Ca3W2P6 [I4/mmm] by DFT-r2SCAN => volume 22 Å³ per atom
KMg2Cd2P3 [R-3m] by DFT-r2SCAN (remark: doubtful) => electron effective mass 0.35 electron masses
CaYZn2Ge2 [P-3m1], using the CaYCu2Ge2 cell parameters by HSEsol => calculated band gap 0.0 eV
GaInAsSb [P3m1], +1.5% (11-20) biaxial strain by DFT-r2SCAN => strain normal to the (11-20) plane -0.929 %